{"compound": "Np3LaRb4O12", "space_group": "Im-3m, no. 229", "method": "DFT (r2SCAN)", "mean atomic volume [Å^3/atom]": 16.6}
{"compound": "mullite-type Mn2YO5", "method": "r2SCAN+U", "pressure derivative of the band gap [meV/GPa]": 6.2, "computed change in band gap per unit volumetric strain [eV]": -1.05, "computed change in the smallest direct energy gap per unit volumetric strain [eV]": -0.97, "d ln μ/d ln V of the magnetic moment μ": 0.29, "incompressibility K [GPa]": 169}
{"compound": "Ba2Zn5Ge3", "space_group": "Ibam", "method": "DFT (r2SCAN)", "electric field gradient (EFG) Vzz at barium nuclei [×10²¹ V/m²]": 3.77, "ηQ(Ba)": 0.04, "size of the Ba NMR quadrupolar coupling CQ [MHz]": 21.5, "frequency of the uppermost Ba NQR line [MHz]": 10.7}
{"compound": "Cu4O10Se3", "space_group": "P-1, no. 2", "method": "DFT (r2SCAN)", "minimum selenium–oxygen bond distance d_min [Å]": 1.68, "minimum copper–oxygen bond distance d_min [Å]": 1.91}
{"compound": "In8Zn3Ba3", "space_group": "Immm, no. 71", "method": "DFT (r2SCAN)", "mean atomic volume [Å^3/atom]": 27.6}
{"compound": "V3TiSe8", "space_group": "R-3m, no. 166", "method": "r2SCAN+rVV10", "orbital-resolved DOS at EF for Ti 3d (eV⁻¹ per Ti atom)": 0.13, "orbital-resolved DOS at EF for V 3d (eV⁻¹ per V atom)": 0.46, "orbital-resolved DOS at EF for Se 4p (eV⁻¹ per Se atom)": 0.13}
{"compound": "SnFeBa2O6", "space_group": "Fm-3m, no. 225", "method": "r2SCAN+U", "occupation n_5p per Ba atom": 5.9, "DOS-weighted average of E − EF over occupied Ba 5p states [eV]": -10.23, "occupation n_3d per Fe atom": 5.6, "DOS-weighted average of E − EF over occupied Fe 3d states [eV]": -5.79, "occupation n_5s per Sn atom": 0.6, "DOS-weighted average of E − EF over occupied Sn 5s states [eV]": -6.89}
{"compound": "C34H26", "space_group": "P-1, no. 2", "method": "r2SCAN+rVV10", "energy spacing of the two uppermost valence bands [eV]": 0.50}
{"compound": "NaLiNb2Te4", "space_group": "P-3m1", "method": "r2SCAN with spin–orbit coupling", "magnitude of the valence-band spin splitting [meV]": 0.00, "valence-band spin-splitting strength αv [eV Å]": 0.00, "conduction-electron spin splitting [meV]": 0.00, "conduction-band spin-splitting coefficient α [eV Å]": 0.00}
{"compound": "TaTi2C2", "space_group": "C2/c, no. 15", "method": "DFT (r2SCAN)", "volume-normalised absorption cross-section of a small spherical particle in water over 400–700 nm [μm²/μm³]": 15, "volume-normalised absorption cross-section of a small spherical particle in water over 700–1350 nm [μm²/μm³]": 5.9}
{"compound": "La3SiN3Se2", "space_group": "R-3, no. 148", "method": "DFT (r2SCAN)", "minimum silicon–nitrogen bond distance d_min [Å]": 1.73, "minimum lanthanum–nitrogen bond distance d_min [Å]": 2.33, "minimum lanthanum–selenium bond distance d_min [Å]": 3.01}
{"compound": "Hf3Pd2Zn", "space_group": "P4mm", "method": "DFT (r2SCAN)", "G [GPa]": 50.9, "tensile modulus [GPa]": 137, "Poisson's ratio σ": 0.34, "mass density [g/cc]": 12.5, "incompressibility K [GPa]": 144, "universal anisotropy": 0.92}
{"compound": "germanium phosphide", "space_group": "P-3m1, no. 164", "method": "r2SCAN+rVV10", "electric field gradient (EFG) Vzz at germanium nuclei [×10²¹ V/m²]": -5.09, "ηQ(Ge)": 0.00, "size of the Ge NMR quadrupolar coupling CQ [MHz]": 24.1, "frequency of the uppermost Ge NQR line [MHz]": 4.02, "electric field gradient (EFG) Vzz at phosphorus nuclei [×10²¹ V/m²]": 5.50, "ηQ(P)": 0.00}
{"compound": "RaTl2Po2", "space_group": "R-3m", "method": "r2SCAN+rVV10", "formation enthalpy [eV per atom]": -0.83}
{"compound": "C12H8Ca2O6", "space_group": "P21/c, no. 14", "method": "r2SCAN+rVV10", "elastic modulus c46 [GPa]": 1.8}
{"compound": "C21H14F2OS", "space_group": "P21", "method": "hybrid DFT (HSE06)", "computed VBM–CBM gap [eV]": 3.38}